With PBEsol on r²SCAN+rVV10 geometries, we obtain for a freestanding (001)-oriented rutile TiO2 (P42/mnm) film 10 cation layers thick (2×2 slab, coverage of 4 HF per 84 Å² on each face) (remark: not checked against measurements; these methods wrongly put other TiO2 phases below rutile) an energy relative to the bulk rutile (P42/mnm) phase and free HF at 0 K of -12.1 meV per cation.